First-principles data

r2SCAN+D3(BJ) gives MoRh6Ga (P4/mmm) a volume per atom of 13.7 Å3/atom.
DFT-PBEsol gives Pd7Au3 (C2/m) a volume per atom of 15.2 Å3/atom.
DFT (r2SCAN) predicts that ZrNbFe2AsP (Pmn2_1) has a volume per atom of 13.8 Å3/atom.
SevenNet-0 (machine-learned potential) gives Cu3InSe4 (I-42m) a volume per atom of 23.2 Å3/atom.
DFT-PBEsol predicts that Co2PtNi2 (C2/m) has a volume per atom of 11.4 Å3/atom.
TM predicts that Ti6Ga2Se (Fm-3m) has a volume per atom of 17.4 Å3/atom.
TM predicts that FeCo3N4 (P-43m) has a volume per atom of 9.4 Å3/atom.
CHGNet 0.3.0 (machine-learned potential) predicts that GaAlN2 (Pna21) has a volume per atom of 11.1 Å3/atom.